adsorbate-free ZrN(100), ordered monolayer of the phosphonic acid C18H39O3P (R-PO(OH)2 → RPO3H* + ½ H2, R = octadecyl), 4.77 molecules per nm², 1 per cell / rev-vdW-DF2 (remark: this kind of calculation missed its lab check) / monolayer thickness (from the uncoated surface's top atom to the molecules', not counting H) 23.7 Å
In-Ga-O in the amorphous phase (In:Ga at. ratio 2:1), In atom (bonded to 4 O and 1 H; to 5 O without the defect; 1.90 Å from the defect) at interstitial H (charge -1; as H on metal; nearest metals Ga at 1.7 Å, In at 1.9 Å, In at 2.9 Å, In at 3.2 Å and Ga at 3.6 Å) / r2SCAN (remark: not checked against measurements; a learned potential made the glass; usually not the lowest form at this charge; without the cell's charged background, about 0.2 eV higher per unit of positive charge; with the core hole its sign may differ) / initial-state In 1s binding-energy shift (relative to its element's mean in the defect-free film) 0.59 eV / initial-state In 1s binding-energy shift (relative to the same atom without the defect) 0.22 eV
H loss from HCHO* to give HCO* and H* on the Si-terminated (210) facet of HfSi (axis convention b < c < a) / rev-vdW-DF2 (remark: not checked against measurements) / reaction energy (each species adsorbed separately) 0.21 eV
InAl7N8 [Cm], substitutional Pt impurity at the Al site, an ordered alloy, on the 2a site with 4 N neighbours at a mean 1.91 Å / r2SCAN with HSE06 band edges / zero phonon line (hole capture at charge -1) 2.64 eV / relaxation energy (hole capture at charge -1) 0.54 eV / mean phonon energy (hole capture at charge -1) 70 meV / lower bound on the Huang Rhys factor (hole capture at charge -1) 7.6 / classical barrier to nonradiative capture (hole capture at charge -1) 2.07 eV / emission width at 300 K (hole capture at charge -1) 0.49 eV
Si–Si cleavage through NH3-assisted water attack on SiF3-SiH3 (a molecular model of silicon) in aqueous solution, 3 further explicit waters, etchant at 1 mol/L, associative path / LC-ωPBE-D3(BJ)/SMD//B3LYP-D4 (remark: this method missed its lab check) / Gibbs energy of the product complex relative to the separated reactants (25 °C) -142.9 kJ/mol
beta-Si3N4 [P63/m], interstitial Ag, charge 0, spin 1/2, about C3h symmetry, nucleus: N with 3 Si at 1.75 to 1.77 Å and 1 Ag at 2.53 Å, 2.53 Å from the atom with the most spin, mean of 3 alike / r2SCAN on HSE06 geometries / quadrupole coupling eQVzz/h of ¹⁴N -2.06 MHz / net spin on the atom (in its Voronoi cell) 0.062 electrons
bare GaAs(110), C atom (bonded to 3 F and C; C-F 1.33 to 1.36 Å, C-C 1.53 Å) of intact adsorbed hexafluoroacetylacetone (enol), coverage 0.74 per nm² / r2SCAN on r2SCAN+rVV10 geometries (remark: less sure, as electrons probably drifted into a level that the hole pulls down) / Bader charge of C (with the core hole, counting its charge) 0.87 e / adsorbate's gain of Bader electrons with the core hole (which overstates the charge transfer) 0.30
gas-phase conversion of GaH2F to GaH3 via protonolysis by H2 with release of HF / CCSD(T)//ωB97X-D3(BJ) / reaction enthalpy at 298 K 87.9 kJ/mol